Computed values

Task: estimate the DFT-r2SCAN result for Hf₃Zr₂In₂ (C2/m).
Answer: 44 component of the elastic stiffness tensor in Voigt notation 76.2 GPa, 55 component of the elastic stiffness tensor in Voigt notation 52.4 GPa, 66 component of the elastic stiffness tensor in Voigt notation 82.3 GPa, 15 component of the elastic stiffness tensor in Voigt notation -6.0 GPa, 25 component of the elastic stiffness tensor in Voigt notation -0.6 GPa and 35 component of the elastic stiffness tensor in Voigt notation 1.9 GPa

Task: estimate the DFT-r2SCAN result for VPd4Pt4 (I4/mmm).
Answer: 11 component of the elastic stiffness tensor in Voigt notation 345 GPa, 12 component of the elastic stiffness tensor in Voigt notation 147 GPa, 13 component of the elastic stiffness tensor in Voigt notation 198 GPa, 33 component of the elastic stiffness tensor in Voigt notation 296 GPa, 44 component of the elastic stiffness tensor in Voigt notation 99.8 GPa and 66 component of the elastic stiffness tensor in Voigt notation 45.5 GPa

Q: What does r2SCAN+rVV10 give for C₁₂H₁₈ (P1̄)?
A: The 11 component of the elastic stiffness tensor in Voigt notation is 18.8 GPa, the 12 component of the elastic stiffness tensor in Voigt notation is 14.7 GPa, the 13 component of the elastic stiffness tensor in Voigt notation is 5.7 GPa, the 22 component of the elastic stiffness tensor in Voigt notation is 18.2 GPa, the 23 component of the elastic stiffness tensor in Voigt notation is 4.3 GPa and the 33 component of the elastic stiffness tensor in Voigt notation is 32.1 GPa.

Task: estimate the r2SCAN+U result for YCrMoO₆ (P3̄1c).
Answer: 11 component of the elastic stiffness tensor in Voigt notation 295 GPa, 12 component of the elastic stiffness tensor in Voigt notation 138 GPa, 13 component of the elastic stiffness tensor in Voigt notation 115 GPa, 33 component of the elastic stiffness tensor in Voigt notation 192 GPa, 44 component of the elastic stiffness tensor in Voigt notation 77.8 GPa and 15 component of the elastic stiffness tensor in Voigt notation 20.4 GPa